Computed values

C4 Ge3 Si7 (Imm2) (biaxial ε_∥ = -3%, (001) plane) was studied in DFT-PBE, where its density of states within about 0.4 eV of the Fermi level equals 0.154 states/eV per atom.
Within DFT (r2SCAN), CrMn2Te3 (C2/m) is found to have a density of states within about 0.4 eV of the Fermi level of 0.371 states/eV per atom, a spin polarisation near the Fermi level of -76.17 % and a largest spin moment on one atom of 4.136 μB.
Within HSE06@PBE, a sheet of TlBr (+1.6% biaxial strain in its plane) is found to have a theoretical smallest direct gap of 3.871 eV.
Within rigid-ion Morse (force field), Mg3 O7 Zr2 (I4/mmm) is found to have a volume of 13.4 Å³/atom.